Computed values

chalcopyrite CuBSe₂ (-3% uniaxial strain along [001]) was studied in PBEsol+D3, where its volume equals 16.4 Å³ per atom. Within r2SCAN, Ac₄N₂Se₃ [C2/m, no. 12] is found to have a calculated Eg^dir of 1.772 eV. Within r2SCAN+rVV10, TiPtS2Se2 [C2/m] (remark: doubtful: the gap is so narrow that the bands may be inverted) is found to have an electron band mass of 0.45 m₀. Within PBEsol, MgTi₂Zn [P4mm, no. 99] is found to have a calculated bandgap energy of 0.00 eV. Within PBEsol, CaMgInZn₂ [F222, no. 22] is found to have a volume of 21.6 Å³ per atom. diyttrium carbide (Y₂C) [Cmcm, no. 63] was studied in PBEsol, where its ΔHf equals -0.24 eV atom⁻¹. Within PBEsol+D3(BJ), LaMg₆Al₂ [P4/mmm, no. 123] is found to have a calculated bandgap energy of 0.00 eV. Within r2SCAN, InGaS₂Te [Cc, no. 9] is found to have an orientationally averaged electronic relative permittivity εr,∞ of 6.160 and a n_avg (long-wavelength limit, mean over directions) of 2.482. Within r2SCAN, Nb2WMoC4 [Cm] is found to have a cell length a of 7.635 Å, a cell length b of 2.982 Å, a c lattice constant of 7.747 Å, a density of 9.721 g/cm3, an average nearest-neighbor distance of 2.195 Å and an interaxial angle β in the conventional cell of 95.71 degrees. MgTiIrIn [F4̄3m, no. 216] was studied in PBEsol, where its volume equals 16.3 Å³ per atom. Within r2SCAN, In₅As₃Sb₂ [R3m, no. 160] (remark: without LO-TO splitting) is found to have a highest-frequency Γ mode without LO–TO splitting of 215 cm^-1. NaAlS₂ [C2/c, no. 15] was studied in MACE-MPA-0 (machine-learned potential), where its bulk modulus equals 26 GPa. HfTiZn [P4/nmm, no. 129] was studied in MS2, where its density of states N(E) averaged over approximately EF ± 0.2 eV equals 1.203 states/eV per atom. Within SG4, Hf₄RhGa [P4/mmm, no. 123] is found to have a density of states N(E) averaged over approximately EF ± 0.2 eV of 0.578 states/eV per atom. Within PBEsol, La₃P₂Se [Immm, no. 71] is found to have a minimum optical phonon frequency ω_min at the Γ point (imaginary modes negative) of 90.55 cm^-1. LaAgOSe [P4/nmm, no. 129] was studied in HSE03, where its calculated Eg^dir equals 1.984 eV.